[AFQMC on cohesion (against r2SCAN)] AlBe4O4N (P3m1): cohesive energy correction ΔE_coh from AFQMC = -0.10 eV per atom
[AFQMC on cohesion (against r2SCAN)] strontium hexafluorotitanate (SrTiF6) (R-3m): cohesive energy correction ΔE_coh from AFQMC = -0.13 eV per atom
[AFQMC on cohesion (against r2SCAN+rVV10)] Al2BiAs (I-42d): cohesive energy correction ΔE_coh from AFQMC = -0.06 eV per atom
[AFQMC on cohesion (against r2SCAN)] magnesium metaborate (MgB2O4) (I-4): cohesive energy correction ΔE_coh from AFQMC = -0.05 eV per atom